First-principles data

At the r²SCAN+rVV10 level, silver chromium thiophosphate (space group #13) (-1.2% uniaxial strain along [001]) (remark: not the ground state) shows a d_max from Cr to its first coordination shell of 2.438 Å and an average lateral strain of 0.271 %.
According to DFT-r2SCAN, Cr2Sc2CSi2 (space group #12) (at 8 GPa) has a d_max from Cr to its first coordination shell of 1.857 Å and a ΔV/V of -4.572 %.
According to DFT-r2SCAN, Ca2CrP3 (space group P-1) (-1% biaxial strain in the (001) plane) has a d_max from Cr to its first coordination shell of 2.226 Å and a relative change in the (001) interplanar spacing of 0.609 %.
According to DFT-r2SCAN, Cr2Ti2CN3 (space group #35) has a d_max from Cr to its first coordination shell of 2.145 Å.